Compound; Space group; Case; Theory; Density of states within about 0.2 eV of the Fermi level [states/eV per atom]; Energy relative to the unstrained cell [meV/atom]; Mean in-plane stress, positive in tension [GPa]
Hf₂TiTe₆; C2/m, No. 12; +2% biaxial strain parallel to (100), zero out-of-plane strain; r2SCAN+D3(BJ); 0.255; 4.345; 1.163